Computed values

We ran DFT-PBE on manganese tetraboride [Pnnm, orthorhombic] (nonmagnetic calculation) and found that its density of states within about 0.4 eV of the Fermi energy is 0.337 states/eV per atom and its energy relative to the FM-initialized state is 40.26 meV per Mn atom.
We ran PW91 on CoPtSi4 [I41/amd] and found that its density of states within about 0.4 eV of the Fermi energy is 0.208 states/eV per atom.
When ordered W0.75Mo0.25Ge0.25Si1.75 [Pm, monoclinic] (-1% isotropic strain within the (010) plane) is calculated with DFT-PBEsol, the density of states within about 0.4 eV of the Fermi energy is 0.133 states/eV per atom, the strain energy per atom is 5.023 meV per atom and the half-trace of the in-plane stress tensor (compression negative) is -6.044 GPa.
We ran DFT-PBE on TaGe [Pm, monoclinic] and found that its density of states within about 0.4 eV of the Fermi energy is 0.550 states/eV per atom.
When Nb2HfSr3O9 [P4/mmm, tetragonal] is calculated with DFT-r2SCAN, the density of states within about 0.4 eV of the Fermi energy is 0.169 states/eV per atom.
We ran WC on a sheet of CuO and found that its density of states within about 0.4 eV of the Fermi energy is 0.478 states/eV per atom.
We ran DFT-PBE on TaNb3C3Si [P3m1, trigonal] and found that its density of states within about 0.4 eV of the Fermi energy is 0.436 states/eV per atom.
When Mo2WTiSe6Te2 [Cm, monoclinic] (-0.5% isotropic strain within the (100) plane) is calculated with r²SCAN+rVV10, the density of states within about 0.4 eV of the Fermi energy is 0.322 states/eV per atom.
We ran DFT-PBEsol on ordered Ta0.5Nb0.5Ru [P4mm, tetragonal] and found that its density of states within about 0.4 eV of the Fermi energy is 0.854 states/eV per atom.
We ran revPBE on Al3Ni2Co [P21/m, monoclinic] and found that its density of states within about 0.4 eV of the Fermi energy is 0.542 states/eV per atom.
We ran DFT-PBE on Sr2HfRuO6 [P4/mcc] (+2.4% biaxial strain in the (001) plane) (remark: doubtful: the run may have ended in a false, metastable or unconverged electronic or spin state) and found that its density of states within about 0.4 eV of the Fermi energy is 0.374 states/eV per atom, its spin polarization around the Fermi energy is -19.36 %, its maximum spin magnetic moment on a single atom is 0.664 Bohr magnetons, its strain energy per atom is 18.36 meV per atom and its half-trace of the in-plane stress tensor (compression negative) is 6.616 GPa.
When PdPtSi [F-43m, cubic] is calculated with RPBE, the density of states within about 0.4 eV of the Fermi energy is 0.415 states/eV per atom.
We ran DFT (LDA) on CoFe6Mn [P4/mmm, tetragonal] (ordering with P4/mmm symmetry, 0% of pairs unlike) and found that its density of states within about 0.4 eV of the Fermi energy is 1.181 states/eV per atom, its spin polarization around the Fermi energy is 17.38 % and its maximum spin magnetic moment on a single atom is 2.167 Bohr magnetons.
We ran DFT (LDA) on FeZrRbAs2 [I-4m2, tetragonal] (spins antiparallel between neighbouring (101) planes) and found that its density of states within about 0.4 eV of the Fermi energy is 0.692 states/eV per atom and its maximum spin magnetic moment on a single atom is 2.465 Bohr magnetons.
We ran LAK on Nb4C3N [Pmm2] and found that its density of states within about 0.4 eV of the Fermi energy is 0.611 states/eV per atom.
We ran optB88-vdW on AgInO [Pma2, orthorhombic] (under uniaxial strain of +1.6% in the [010] direction) and found that its density of states within about 0.4 eV of the Fermi energy is 0.151 states/eV per atom.
When Li8VO6 [R-3] is calculated with TPSS (remark: doubtful), the density of states within about 0.4 eV of the Fermi energy is 0.204 states/eV per atom and the spin polarization around the Fermi energy is 99.74 %.
We ran DFT-PBE on ScTaSbP [P-6m2] (P-6m2 order with 5% unlike pairs) and found that its density of states within about 0.4 eV of the Fermi energy is 0.448 states/eV per atom.
When LiMn3Fe2O8 [R3m] (at 1.5 GPa) is calculated with DFT-PBEsol, the density of states within about 0.4 eV of the Fermi energy is 0.522 states/eV per atom, the spin polarization around the Fermi energy is -94.95 % and the maximum spin magnetic moment on a single atom is 3.400 Bohr magnetons.
When Al5InN3As3 [P3m1, trigonal] (P = 2 GPa) is calculated with DFT (LDA), the density of states within about 0.4 eV of the Fermi energy is 0.206 states/eV per atom.
We ran DFT-PBEsol on Cr3Nb2Hf3N8 [Pm, monoclinic] (+3% isotropic strain within the (100) plane) and found that its density of states within about 0.4 eV of the Fermi energy is 0.377 states/eV per atom, its spin polarization around the Fermi energy is -1.04 %, its maximum spin magnetic moment on a single atom is 2.005 Bohr magnetons, its strain energy per atom is 29.56 meV per atom and its half-trace of the in-plane stress tensor (compression negative) is 14.58 GPa.
When B2NSb [Amm2] is calculated with PBE+D3(BJ), the density of states within about 0.4 eV of the Fermi energy is 0.273 states/eV per atom.
When YTiZr2 [P3m1] (-0.5% biaxial strain in the (0001) plane) is calculated with DFT-r2SCAN, the density of states within about 0.4 eV of the Fermi energy is 1.150 states/eV per atom.
We ran DFT-PBE on AlTi2N3 [P63mc, hexagonal] and found that its density of states within about 0.4 eV of the Fermi energy is 0.416 states/eV per atom, its G_Hill is 78.02 GPa, its Hill-averaged Young's modulus is 206.0 GPa, its C11 is 306.2 GPa, its C12 is 143.4 GPa and its C13 is 133.2 GPa.
When Ta5VC6 [P-3m1] is calculated with DFT-PBEsol, the density of states within about 0.4 eV of the Fermi energy is 0.366 states/eV per atom.
We ran DFT-PBEsol on PbHgPt10Si2 [Pmmm, orthorhombic] (-0.5% isotropic strain within the (100) plane) and found that its density of states within about 0.4 eV of the Fermi energy is 0.438 states/eV per atom, its strain energy per atom is 0.600 meV per atom and its half-trace of the in-plane stress tensor (compression negative) is -1.130 GPa.
When Ti3ZrHf2H6 [Pm, monoclinic] (under uniaxial strain of +2.4% in the [001] direction) is calculated with LDA (VWN), the density of states within about 0.4 eV of the Fermi energy is 0.629 states/eV per atom.
We ran DFT-PBE on PtAg6CuAl8 [Pmmm] (on the lattice of PtNi6CuAl8) and found that its density of states within about 0.4 eV of the Fermi energy is 0.169 states/eV per atom.
We ran DFT-PBE on Y3In2BN6 [P4mm] (remark: doubtful) and found that its density of states within about 0.4 eV of the Fermi energy is 0.169 states/eV per atom.
When TaWSe4 [P-3m1] is calculated with rSCAN, the density of states within about 0.4 eV of the Fermi energy is 0.332 states/eV per atom.
We ran DFT-PBEsol on V3WSe6Te2 [P3m1, trigonal] (fixed WMo3Se6Te2 cell) and found that its density of states within about 0.4 eV of the Fermi energy is 0.488 states/eV per atom, its spin polarization around the Fermi energy is -15.97 % and its maximum spin magnetic moment on a single atom is 0.748 Bohr magnetons.
When AgPd6AuSn4 [P-3m1] (at 1.5 GPa) is calculated with DFT-PBE (remark: doubtful), the density of states within about 0.4 eV of the Fermi energy is 0.371 states/eV per atom.